{"compound": "WLa₂O₆", "space_group": "Pbca", "method": "r²SCAN", "distance between the nearest tungsten and oxygen atoms [Å]": 1.79, "distance between the nearest lanthanum and oxygen atoms [Å]": 2.34}
{"compound": "C₄H₄AgN₃O₂", "space_group": "Pca2₁", "method": "r2SCAN+rVV10", "distance between the nearest carbon and hydrogen atoms [Å]": 1.08, "distance between the nearest carbon and oxygen atoms [Å]": 1.24, "distance between the nearest carbon and nitrogen atoms [Å]": 1.32, "distance between the nearest silver and nitrogen atoms [Å]": 2.18}
{"compound": "CaNa₃B₅O₁₀", "space_group": "P1̄", "method": "r²SCAN", "distance between the nearest boron and oxygen atoms [Å]": 1.31, "distance between the nearest sodium and oxygen atoms [Å]": 2.22, "distance between the nearest calcium and oxygen atoms [Å]": 2.25}
{"compound": "Y3ScMg6", "space_group": "P21/m", "method": "r²SCAN", "distance between the nearest scandium and magnesium atoms [Å]": 3.08, "Mg–Mg nearest-neighbor distance [Å]": 3.14, "distance between the nearest yttrium and magnesium atoms [Å]": 3.20}
{"compound": "K2LiPO4", "space_group": "C2/m", "method": "r²SCAN", "distance between the nearest phosphorus and oxygen atoms [Å]": 1.54, "distance between the nearest lithium and oxygen atoms [Å]": 1.93, "distance between the nearest potassium and oxygen atoms [Å]": 2.67}
{"compound": "Pt₃Sr₂Ba₂", "space_group": "C2/m", "method": "r²SCAN", "distance between the nearest strontium and platinum atoms [Å]": 3.01, "distance between the nearest barium and platinum atoms [Å]": 3.24}
{"compound": "Ba2Pd6GaAl", "space_group": "R-3m", "method": "r²SCAN", "distance between the nearest palladium and aluminum atoms [Å]": 2.44, "distance between the nearest palladium and gallium atoms [Å]": 2.54, "distance between the nearest barium and palladium atoms [Å]": 3.24}
{"compound": "Ti4Ir7Ge6", "space_group": "Im-3m", "method": "r²SCAN", "distance between the nearest iridium and germanium atoms [Å]": 2.49, "distance between the nearest titanium and iridium atoms [Å]": 2.83}
{"compound": "Na5W14O44", "space_group": "P-1", "method": "r2SCAN+U", "distance between the nearest tungsten and oxygen atoms [Å]": 1.70, "distance between the nearest sodium and oxygen atoms [Å]": 2.16}
{"compound": "BaPd4Ga8", "space_group": "I4/mmm", "method": "r²SCAN", "Ga–Ga nearest-neighbor distance [Å]": 2.64, "distance between the nearest palladium and gallium atoms [Å]": 2.65, "distance between the nearest barium and gallium atoms [Å]": 3.20}
{"compound": "NpCr₂Rb₃Se₆", "space_group": "C2/m", "method": "r2SCAN+rVV10", "distance between the nearest chromium and selenium atoms [Å]": 2.62, "distance between the nearest neptunium and selenium atoms [Å]": 2.88, "distance between the nearest rubidium and selenium atoms [Å]": 3.26}
{"compound": "Pd₄MoV", "space_group": "P4/mmm", "method": "r²SCAN", "distance between the nearest vanadium and palladium atoms [Å]": 2.68, "distance between the nearest molybdenum and palladium atoms [Å]": 2.74}